First-principles data

Rh3Ga4 (space group R-3m), V_{Rh} (q = 0) defect (14-fold site), supercell of 28 atoms | DFT (PBEsol) | density of states within about 0.4 eV of the Fermi level 0.445 states/eV per atom
Au6GeBi2 (space group P-3m1), (0001) surface plane, t_film = 5.8 Å | HSE03 | theoretical band gap 0.00 eV
Np4SO3 (space group Pm-3m) | hybrid DFT (HSE06) | largest spin moment on one atom 3.424 μB
mercuric bromide (space group P-3m1), V_{Br} (q = 0) defect, Br-rich limit, 27-atom supercell | PET-OMat-S (machine-learned potential) (remark: doubtful: it includes the strain energy of another functional's geometry) | formation energy 1.44 eV
hexagonal tungsten disilicide (space group P6222), Sn_{Si} defect, 16.7% Sn doping | hybrid DFT (HSE06) | theoretical gap between filled and empty levels 0.173 eV
Ca2MgCu2 (space group P-3m1) | r²SCAN+rVV10 | density of states within about 0.4 eV of the Fermi level 0.635 states/eV per atom
ZrNbGa (space group P4/nmm) | vdW-DF3-opt2 | density of states within about 0.4 eV of the Fermi level 0.829 states/eV per atom
Cs2SiH6 (space group P-3m1) | hybrid DFT (HSE06) | theoretical smallest direct gap 3.340 eV
Cs2RbFeF6 (space group Fm-3m), (110) surface plane, t_film = 6.5 Å | DFT (r2SCAN) | largest spin moment on one atom 4.129 μB
Sr2H2BrI (space group P4mm) | DFT (r2SCAN) | lattice constant a 4.258 Å | lattice constant c 8.052 Å
Sn5Se6 (space group C2/m) | TM | density of states within about 0.4 eV of the Fermi level 0.395 states/eV per atom
Zr2TiIr2In3 (space group Amm2), (010) surface plane, t_film = 12.9 Å | hybrid DFT (HSE06) | density of states within about 0.2 eV of the Fermi level 0.495 states/eV per atom